Simulation summary

Crystal  Symmetry  Method  Remark  Result
TiNiPt5  P4/mmm, no. 123  PET-OMat-S (machine-learned potential)  without LO-TO splitting  top zone-centre optical mode 254 cm-1
A15 Cr3Pt  Pm-3n, no. 223  MS-B86bl  -  calculated electronic band gap 0.00 eV
TaWS3Te  P3m1, no. 156  HSE06+D3(BJ)  -  calculated electronic band gap 0.00 eV
ScNiCoIn  F-43m, no. 216  DFT-PBEsol  without LO-TO splitting  top zone-centre optical mode 252 cm-1